Computed values

Crystal & System & Theory & Remark & Q$_{Bader}$ of Hf (ground state) [e] & Bader charge of Hf with the core hole (hole charge included) [e] \\
\hline
aminated monoclinic HfO$_{2}$(001) with 3.8 × 10¹⁴ cm⁻² bridging NH$_{2}$ and 3.8 × 10¹⁴ cm⁻² bridging OH & surface Hf atom (bonded to 6 O, and to O of the adsorbate; 1.6 Å below the adsorbate-free surface's top heavy atom) beside reacted CO2 (turned into CH2NO2 (with NH2 from the slab, on Hf)), adsorption density 0.95 nm⁻² & r2SCAN on r2SCAN+rVV10 geometries & the surface is metastable, as it has a lower form; other products may be lower & 2.66 & 2.81 \\